Calculated properties

Formula	Symmetry	System	Theory	Remark	Result
amorphous SiO2 with an orthorhombic Hf0.5Zr0.5O2(100) overlayer	-	O atom (bonded to 1 Si at 1.62 Å and 1 Zr at 2.06 Å with an angle of 120°; 2.5 Å from the defect's centre; 0.5 Å into the amorphous SiO2 from the interface) at an O vacancy (charge 0; 1.8 Å into the orthorhombic Hf0.5Zr0.5O2 from the interface) in a stack	r²SCAN ΔSCF on HSE06 geometries	atoms' shifts narrowly missed their lab check; one small model of the interface; the alloy is an ordered stand-in	core-level O 1s binding-energy shift (relative to the same atom without the defect) -0.10 eV
pristine m-HfO2(001)	-	ordered monolayer of the carboxylic acid C7H6O2 (R-COOH → RCOO* + H*, R = phenyl, H* on a surface anion), 2.53 molecules per nm², 2 per cell	optB88-vdW on rev-vdW-DF2 geometries	this kind of calculation missed its lab check; such changes were mostly too negative; includes a rearrangement of the surface	change in work function on coating (the step in the vacuum level, with no band bending) -2.04 eV
surface-bound CH3CH2CH3 on silicon-terminated NiSi2(111)	-	-	rev-vdW-DF2	this method missed its lab check	adsorption energy (negative if bound) -0.29 eV; formation energy (against CH4(g) and H2(g)) 1.05 eV
gas-phase La(SH)3 fragmentation yielding La(SH)2 and SH	-	-	PBE0-D3(BJ)//ωB97X-D3(BJ)	not checked against measurements	bond dissociation energy at 0 K 4.00 eV
reaction Si2H6* → 2 SiH3* on Si-terminated tetragonal MoSi2(112) precovered with 12.1 O per nm²	-	1.24 nm² cell	optB88-vdW//rev-vdW-DF2	the same calculation in rev-vdW-DF2 missed its lab check on clean surfaces' barriers; the layer has a lower arrangement that the search missed; the surface itself rearranges; the layer rearranges into a lower form than its reference; may include a further rebuilding of the surface; only an estimate, as no saddle converged	energy of the transition state relative to the gas-phase reactant 1.48 eV
clean (0001) surface of Ru	-	reaction NMe2* → MeN=CH2* + H* (ligand's decomposition on a metal; following HNMe2 → NMe2* + H), 1.01 nm² cell	r²SCAN+rVV10	-	zero-point correction to the activation barrier -0.13 eV; zero-point correction to the reaction energy -0.12 eV
interstitial H near the interface of amorphous Al2O3 on amorphous InGa3Zn2O8	-	6.4 Å into the amorphous InGa3Zn2O8 from interface 1, bonded to 1 O at charge +1, bonded to 2 Zn at charge -1	HSE06	one site in one model; shallow levels aren't counted	stable charge across the gap of amorphous InGa3Zn2O8 1 e
orthorhombic disilicon dinitride oxide (Si2ON2)	Cmc2_1	platinum replacing silicon, with the pure elements as reservoirs	r²SCAN with HSE06 band edges	not converged with the cell's size; not checked against measurements	formation energy with Fermi level in mid gap 8.76 eV; most stable charge with Fermi level in mid gap -1 e
α-cristobalite SiO2(101) with 2.4 OSiMe3 and 2.4 OH per nm²	-	N atom (in a molecule with no bond to the surface; bonded to 2 C; accepting an H bond from O) of intact adsorbed pyridine, coverage 0.61 per nm²	HSE06 ΔSCF on r²SCAN+rVV10 geometries	not checked against measurements; one of several forms of this termination	core-level N 1s binding-energy shift (relative to N bonded to 2 C in gaseous pyridine) -0.08 eV
inward diffusion of Cl at the Al-terminated Al3Ta(110) surface	-	1.4 Cl atoms/nm², from its most stable site on the surface to that 2.15 to 5 Å deep	rev-vdW-DF2	not checked against measurements; rough, as the saddle is mainly a motion of other atoms; the saddle leads to a state with a displaced host atom	rate prefactor (300 °C) 9.5e+11 s⁻¹
Cl on O's site in amorphous Ga-Zn oxide (Ga:Zn = 1:2)	-	at an O site originally bonded to Ga at 1.85 Å, Zn at 1.97 Å, Zn at 2.02 Å, Zn at 2.12 Å, Fermi level at the conduction band minimum, against ½Cl2 and ½O2	r²SCAN	a learned potential made the glass; not checked against measurements; one site in one model; the ion has left its site, so it's more like an interstitial near a neutral vacancy	formation energy (charge -1) 2.09 eV
isolated Sn atom dissolved in a-SiOₓ of composition x = 1.5	-	charge 0, mean over cells' lowest sites	r²SCAN	the glass is a bond-switching model	net spin moment 1 μB